Simulation summary

Q: What does HSE06 on r²SCAN geometries give for an O atom (bonded to 2 In and 1 Ga; 2.48 Å from the defect) at interstitial H (charge -1; as a hydroxyl; nearest metals Ga at 2.4 Å, Ga at 2.5 Å, Zn at 2.5 Å, In at 2.7 Å and In at 2.7 Å) in a-In–Ga–Zn–O with cation ratio In:Ga:Zn = 3:2:1 (remark: such values missed their lab check; a learned potential made the glass; it may ionize in a larger cell; metals trap two of the electrons, and in HSE06 such forms are almost never as stable as charge +1)?
A: The oxygen-17 quadrupolar coupling C_Q is 4.65 MHz.

Q: What does DFT-HSE06 give for C on O's site with added H near the interface of amorphous HfO2 on amorphous InGaZnO4 (6.1 Å into the amorphous InGaZnO4 from interface 1) (remark: one site in one model; includes a wider rearrangement of the stack; an unsure charge correction; its depth differs with its charge; not checked against measurements)?
A: The dissociation energy for release of a free H atom, defect charge q = +4 in both initial and final states is 0.60 eV.

Task: estimate the r²SCAN+rVV10 result for the reaction Si-O + H2S → Si-SH + H-O of one molecule with one Si-O bond in amorphous SiO₂ with one OH group per six Si atoms (Si₃₆O₇₅H₆ model) (for one 1.61 Å bond taken because it yields a low product, with the molecule placed alongside but not yet reacted, the attacked Si being bonded to 4 O and the leaving O to 2 Si at an angle of 141° to that bond) (remark: the glass is a bond-switching model).
Answer: interatomic distance from the attacked Si center to the leaving-group O 1.61 Å, Si···S separation of the attacked centre and the guest molecule's S 3.45 Å, S(molecule)–H(transferred) distance 1.34 Å and distance between the leaving O and the transferred H 4.35 Å

Task: estimate the PBEsol ΔSCF on r²SCAN geometries result for an N atom (bonded to 5 Ti at 2.04 to 2.08 Å; 2.2 Å from the defect's centre; 4.2 Å into the electrode from the electrode's other outer plane) at a Ti vacancy (4.2 Å into the electrode from the electrode's outer plane) in a stack of (010)-oriented monoclinic HfO₂ between two (001)-oriented TiN electrodes (remark: atoms' shifts narrowly missed their lab check; one small model of the interface; the stack has a lower, rebuilt form).
Answer: EB(N 1s, with defect) − EB(N 1s, same atom without defect) -0.56 eV, N 1s initial-state shift referenced to the same atom without the defect -0.52 eV and final-state component of the N 1s CLS vs. the same atom in the defect-free cell -0.04 eV

Task: estimate the HSE06 on r²SCAN geometries result for the recoil ejection of Cl from the surface of H-terminated Si(110) (one H per surface Si) after addition of 3.2 HCl per nm² (1.25 nm² slab at 0 K, outermost Cl launched along the outward normal, 1 bond to substrate Si) (remark: the same calculation in r2SCAN missed its lab check on differences between elements' cohesive energies).
Answer: rigid dissociation energy for loss of neutral Cl (no atoms relaxed) 4.49 eV

Task: estimate the DFT-HSE06 result for Al on Zr's site next to W on Hf's site in HfZrO4 (Pc) (polar orthorhombic phase, Hf and Zr in alternate (001) planes, charge -2, spin 3/2, about C1 symmetry, nucleus: Zr with 7 O at 2.02 to 2.41 Å, 3.06 Å from the atom with the most spin) (remark: hardly checked against measurements for such a metal; the isotropic part is numerically unsure by about 3 MHz; the isotropic part lacks core polarization).
Answer: ⁹¹Zr principal hyperfine coupling constant of smallest magnitude 3.02 MHz, intermediate-magnitude principal value of the ⁹¹Zr hyperfine tensor 5.32 MHz and ⁹¹Zr principal hyperfine coupling constant of largest magnitude 6.50 MHz

Q: What does DFT-HSE06 give for polar orthorhombic (Pca21) HfO2 with Ca on 3.12% of the cation sites and Ta on 6.25% of the cation sites (stress-free, one quasi-random Hf29Ta2CaO64 cell) (remark: not checked against measurements)?
A: The B_VRH is 213 GPa and the modulus of rigidity (Hill average) is 115 GPa.

Task: estimate the DD-PBE0 on HSE06 geometries result for Hf on Si's site next to Si on N's site in β-Si3N4 (P63/m) (charge 0, spin 1/2, on the N site with 3 Si at a mean 1.74 Å, about C1 symmetry, nucleus: Si with 4 N at 1.71 to 1.76 Å, 3.49 Å from the atom with the most spin) (remark: the isotropic part lacks core polarization).
Answer: isotropic hyperfine constant a(²⁹Si) -10.3 MHz and ²⁹Si anisotropic HFCC A_aniso (A∥ = A_iso + 2A_aniso) -0.30 MHz

Q: What does DFT-r2SCAN give for the rearranged defect that started as C on the Al site in CaAl₄ (I4/mmm, No. 139) (initially on the 4d Al site) (remark: not checked against measurements; a host atom left its site as it relaxed; may depend on the cell's size)?
A: The ΔEf relative to the most stable C site (Al-rich limit set by E_f = 0 for a native defect) is 0.81 eV, the ΔEf relative to the most stable C site (Ca-rich limit set by E_f = 0 for a native defect) is 0.35 eV and the formation energy above that of the most favorable C site, for chemical potentials at the middle of their allowed range is 0.46 eV.

Task: estimate the harmonic transition-state theory on rev-vdW-DF2 result for N(CH₃)₂* → CH₃NCH₂* + H* on Si-terminated NbSi₂(101̄2) with 13.7 Si/nm² preadsorbed (periodic surface cell of 1.53 square nanometres) (remark: this method missed its lab check on clean surfaces' barriers; the surface itself rearranges; the layer rearranges into a lower form than its reference; the layer has a lower arrangement that the search missed).
Answer: log10 of the reverse rate constant in s⁻¹ at 300 °C, per site at unit coverages 2.5

Task: estimate the HSE06+rVV10 on r²SCAN+rVV10 geometries result for one Re atom on a free-standing trigonal-prismatic (1H) WSe₂ monolayer missing two adjacent Se atoms from its upper face (remark: the same calculation in r2SCAN+rVV10 missed its lab check).
Answer: E_sheet + E_free atom − E_sheet+atom at the most stable site 5.01 eV, energy at the penetration transition state, referenced to the free atom -3.37 eV, energy at the most stable site relative to an adatom on the pristine sheet -4.46 eV and energy relative to an adatom on the pristine sheet at the transition state for passing through -2.81 eV

Q: What does DD-PBE0 on HSE06 geometries give for F on O's site next to Ga on Mg's site in MgO (Fm-3m) (charge +1, spin 1/2, about C4v symmetry, nucleus: Mg with 6 O at 2.07 to 2.11 Å, 4.24 Å from the atom with the most spin, mean of 4 alike) (remark: this charge is never the stable one)?
A: The CQ(²⁵Mg) is -0.78 MHz and the ∫(ρ↑ − ρ↓) dV over the atom's Voronoi cell is 0.007 electrons.